Calculated properties

With DFT-PBEsol, we obtain for Li8Se3O [#221] a K0 of 41 GPa.
With DFT-PBEsol, we obtain for hcp ruthenium [#194] (under an applied pressure of 1.5 GPa) a K0 of 357 GPa. Measurements on Ru (P63/mmc) at ambient pressure find a bulk modulus of 320.8 GPa (300 K).
Calculations on CuAlSe2 [R-3m] with DFT (r2SCAN) yield a K0 of 67 GPa. In experiments on CuAlSe2 (chalcopyrite, I-42d), the bulk modulus is 84 GPa.
Calculations on Sr4Se3S [Pm-3m] with DFT-PBEsol yield a K0 of 47 GPa.